Relaxed structures from a DFT study of Si on Hf's site next to W on Hf's site in HfZrO4 (Pc); polar orthorhombic phase, Hf and Zr in alternate (001) planes

They can include metastable forms, forms that only their symmetry keeps from distorting, and reference structures, such as a clean host or a free molecule. Many lattices were held, and may come from another functional. Learned potentials proposed many of the starting structures, and made any amorphous part.

A supercell with the defect (22 Hf, 96 O, 1 Si, 1 W and 24 Zr atoms, charge +1, net moment 1 μB), relaxed in HSE06:
144
Lattice="-5.2731 -10.1022 5.0861 -5.25 5.0511 -10.1482 5.2808 -5.0511 -10.1641" pbc="T T T"
Zr -0.114 -1.109 -17.865
O -1.368 -4.842 -16.491
O -1.375 0.192 -16.521
O -0.714 -2.195 -16.036
Si -4.706 -8.416 -15.406
Hf 0.207 -3.831 -15.251
Hf -2.417 -1.17 -15.252
Hf -2.362 -6.127 -15.192
O -1.149 -4.854 -13.958
O -3.801 -0.172 -13.971
O -1.176 0.179 -13.983
O -3.785 -5.23 -13.948
O -4.551 -7.993 -13.79
O -1.897 -7.261 -13.476
O 0.726 -2.836 -13.459
O -1.902 -2.182 -13.468
O -4.538 -2.857 -13.449
Zr -2.744 -8.968 -12.711
Zr -5.391 -6.282 -12.682
Zr -0.143 -6.241 -12.67
Zr -2.78 -3.835 -12.672
Zr 2.452 -3.847 -12.692
Zr -0.152 -1.165 -12.695
Zr -2.801 1.209 -12.699
O 3.511 -5.216 -11.528
O -4.047 -10.264 -11.403
O -1.411 -9.937 -11.411
O -4.073 -5.206 -11.409
O 1.105 -5.2 -11.383
O -1.467 -4.888 -11.406
O -4.036 -0.132 -11.397
O -1.424 0.196 -11.407
O -3.435 -7.836 -11.052
O -3.439 2.357 -10.967
O -5.99 -7.264 -10.909
O -0.766 -7.276 -10.897
O 1.924 -2.862 -10.879
O -3.369 -2.821 -10.896
O -5.985 -2.198 -10.885
O -0.734 -2.213 -10.92
Hf -2.488 -6.236 -10.163
Hf -2.443 -11.28 -10.139
Hf -5.082 -8.926 -10.15
Hf 0.179 -8.894 -10.14
W 2.813 -6.219 -10.116
Hf -5.088 -3.873 -10.141
Hf 0.136 -3.873 -10.147
Hf -2.437 -1.173 -10.146
Hf -5.084 1.185 -10.116
O -3.806 -10.258 -8.884
O -1.174 -9.921 -8.896
O 1.425 -5.333 -8.92
O -3.828 -5.225 -8.881
O -6.456 -4.864 -8.871
O -1.202 -4.889 -8.885
O 3.944 -4.921 -8.944
O -3.805 -0.169 -8.885
O -1.157 0.141 -8.878
O -6.446 0.174 -8.873
O 3.32 -7.237 -8.485
O -4.527 -7.898 -8.385
O -7.158 -7.254 -8.377
O -1.928 -7.268 -8.396
O -4.538 -2.856 -8.356
O 0.731 -2.901 -8.374
O -7.163 -2.191 -8.368
O -1.9 -2.207 -8.374
O -4.537 2.183 -8.351
O -1.903 -12.277 -8.348
O 0.703 -7.944 -8.339
Zr -0.123 -11.276 -7.658
Zr 2.499 -3.914 -7.669
Zr -2.772 -8.928 -7.582
Zr 2.479 -8.912 -7.611
Zr -5.431 -6.25 -7.597
Zr -0.175 -6.253 -7.611
Zr -2.787 -3.867 -7.596
Zr -8.043 -3.842 -7.62
Zr -5.395 -1.189 -7.601
Zr -0.133 -1.22 -7.593
Zr -2.774 1.158 -7.581
O 1.223 -5.238 -6.36
O -4.057 -10.29 -6.319
O 1.226 -10.265 -6.34
O -1.408 -10.03 -6.323
O -4.095 -5.212 -6.315
O -6.818 -4.921 -6.304
O -1.43 -4.902 -6.327
O -4.038 -0.174 -6.323
O -1.399 0.17 -6.311
O -9.726 -4.751 -6.172
O -0.645 -12.498 -5.852
O -3.353 -7.91 -5.81
O 1.916 -7.898 -5.819
O -5.978 -7.283 -5.798
O -0.746 -7.301 -5.835
O 1.913 -2.86 -5.813
O -3.35 -2.842 -5.79
O -8.58 -2.702 -5.845
O -5.985 -2.208 -5.818
O -0.729 -2.221 -5.83
O -3.336 2.201 -5.797
Hf -5.074 -8.943 -5.052
Hf 0.19 -8.928 -5.069
Hf -2.452 -6.24 -5.055
Hf 0.196 -3.867 -5.07
Hf -2.449 -11.327 -5.033
Hf -7.663 -6.286 -4.953
Hf -5.074 -3.848 -5.038
Hf -2.434 -1.178 -5.039
O -3.789 -10.306 -3.798
O -1.146 -9.968 -3.806
O -3.788 -5.225 -3.787
O -6.39 -4.905 -3.78
O -1.178 -4.89 -3.807
O -3.817 -0.172 -3.797
O -1.168 0.198 -3.767
O -8.985 -5.343 -3.712
O -1.904 -12.292 -3.26
O -4.52 -7.928 -3.28
O -7.106 -7.307 -3.259
O -1.899 -7.256 -3.289
O -4.531 -2.856 -3.272
O 0.693 -2.849 -3.281
O -1.876 -2.204 -3.3
Zr -2.763 -8.925 -2.518
Zr -5.361 -6.257 -2.488
Zr -0.139 -6.233 -2.527
Zr -2.754 -3.854 -2.535
Zr -0.182 -1.159 -2.429
O -1.412 -9.949 -1.261
O -4.045 -10.289 -1.211
O -4.041 -5.168 -1.232
O -1.419 -4.86 -1.247
O -3.362 -7.886 -0.752
O -5.978 -7.252 -0.701
O -3.377 -2.734 -0.719
O -0.783 -2.195 -0.648
Hf -2.468 -11.3 0.01
Hf -5.091 -8.928 0.031
Hf -2.451 -6.227 0.008
O -3.822 -5.22 1.274
O -3.823 -10.308 1.376
O -4.52 -7.871 1.745
